DFT results

Calculations on a Ga atom (neighbours O at 1.86, 1.94, 2.02 and 2.07 Å; H at 1.61 Å; nearest metal Ga at 2.76 Å; 1.61 Å from the defect) at interstitial H (charge -1; as H on metal; nearest metals Ga at 1.6 Å, Zn at 1.7 Å, Ga at 3.1 Å, Ga at 3.1 Å and Ga at 3.1 Å) in low-density a-InGaZnO₄ (ρ = 5.53 g/cm³) with LAK on r2SCAN geometries (remark: such values missed their lab check; a learned potential made the glass; usually not the lowest form at this charge) yield a ⁷¹Ga quadrupolar coupling constant C_Q of -17.4 MHz and an asymmetry parameter η of the electric field gradient tensor of 0.69.